When the (010) surface of BeHg5Te6 [Cm] (6.7 Å film) is calculated with DFT (r2SCAN), the mean distance to the nearest neighbour is 2.661 Å, the distance between the film's outermost nuclei is 5.148 Å and the shortest distance between two atoms is 2.465 Å.
When a (10-10)-oriented surface of La3In2Ga [P-3m1, #164] (18.8 Å film) is calculated with DFT (r2SCAN), the mean distance to the nearest neighbour is 3.253 Å, the distance between the film's outermost nuclei is 17.16 Å and the shortest distance between two atoms is 3.155 Å.
When a (100)-oriented surface of BaCuCoF6 [C2, #5] (8.4 Å film) is calculated with DFT (PBEsol), the mean distance to the nearest neighbour is 1.976 Å, the distance between the film's outermost nuclei is 7.391 Å and the shortest distance between two atoms is 1.848 Å.
We ran DFT (r2SCAN) on a (10-11)-oriented surface of Ta7Ir6 [R-3m, #166] (13.4 Å film) and found that its mean distance to the nearest neighbour is 2.640 Å, its distance between the film's outermost nuclei is 12.77 Å and its shortest distance between two atoms is 2.546 Å.